First-principles data

monoclinic AgInSn (C2/m) by PBEsol => Ag-site bond length averaged over the 7 nearest neighbours 2.842 angstrom